{"formula": "LiNaSe2Zn(110) slab", "sg": "C2/m", "case": "3.8 Å thin film", "xc": "HISS", "electron affinity χ [eV]": 2.23}
{"formula": "HfN2Zr", "sg": "P-6m2", "case": "tantalum-for-zirconium substitution, 1 of 9 replaced", "xc": "r²SCAN", "substitution energy [eV]": 1.46}